First-principles data

RPBE//rev-vdW-DF2 gives the reaction Ru(hfac)2(CO)* → Ru(hfac)2* + CO* on Ru(0001) (hfac: hexafluoroacetylacetonate) (remark: this method puts whole depositions too far uphill) a reaction energy E_rxn, non-interacting separate adsorbates of -0.34 eV.

r2SCAN+rVV10//rev-vdW-DF2 gives splitting of BHN(CH₃)₂* into co-products N(CH₃)₂* and BH* on the (111) face of molybdenum (remark: not checked against measurements) a reaction energy E_rxn, non-interacting separate adsorbates of -0.01 eV.

optB88-vdW//rev-vdW-DF2 gives the surface reaction HCOOH(ads) + Cl(ads) → HCOO(ads) + HCl(ads) on Ir(111) (remark: not checked against measurements) a reaction energy E_rxn, non-interacting separate adsorbates of 0.48 eV.

rev-vdW-DF2//r2SCAN+rVV10 predicts that the reaction Mo(cht)(CO)3 → Mo(cht)(CO)2* + CO (Mo(cht)(CO)3 = tricarbonyl(cycloheptatriene)molybdenum) on a-Al₂O₃ with an OH site density of 7.2 sites/nm² (1.11 nm² of surface per supercell) (remark: not checked against measurements; one patch of a glass that a learned potential made; the slab has a lower form) has a ΔE_r for forming the adsorbed products from the non-interacting reactants of -0.07 eV, a ΔE_r for non-interacting reactants going to non-interacting products of 0.20 eV and a desorption energy of the gaseous by-product of 0.28 eV.

HSE06-D3(BJ)//r2SCAN+rVV10 gives the reaction N-H* + Ti(NMe2)4 → N-Ti(NMe2)3* + HNMe2 (Ti(NMe2)4 = tetrakis(dimethylamido)titanium) at a full inhibitor layer of acetylacetone (enol) (bound by Hacac + NH2* → C5H7O2* + NH3; 3.4 per nm²), less one molecule per cell, on amorphous Si3N4 with 4.3 NH2 and 4.3 NH per nm² (1.16 nm² cell) (remark: not checked against measurements; its edge-sharing tetrahedra may be unusually reactive; one patch of a glass that a learned potential made; the slab has a lower form) a ΔE_r for forming the adsorbed products from the non-interacting reactants of 1.79 eV and a ΔE_r for non-interacting reactants going to non-interacting products of 0.61 eV.

HSE06-D3(BJ)//r2SCAN+rVV10 gives the reaction O-H* + O-Zr(NMe2)3* → (O)2Zr(NMe2)2* + HNMe2 (later ligand exchange; following O-H* + Zr(NMe2)4 → O-Zr(NMe2)3* + HNMe2; the grafted Zr is bonded to one O of the surface) on amorphous SiO₂ surface bearing 4.1 OH groups per nm² (slab model with a 1.45 nm² lateral cell) (remark: not checked against measurements; may be largely strain; one patch of a glass that a learned potential made; other bonds change too) a reaction energy to the separated products of -0.88 eV, a reaction energy with products still adsorbed of -1.66 eV and a desorption energy of the gaseous product of 0.78 eV.

rev-vdW-DF2 gives the reaction SiC* → C* + Si* on Si-terminated tetragonal MoSi2(112) (remark: not checked against measurements; the surface itself rearranges) a reaction energy E_rxn, non-interacting separate adsorbates of 0.76 eV.